First-principles data

I-4 ZnGa2S4(100) on Ia-3 In2O3(100) by r2SCAN+rVV10 with HSE06 band edges -> valence-band edge of the film above that of the substrate 0.419 eV, conduction-band edge of the film above that of the substrate 1.39 eV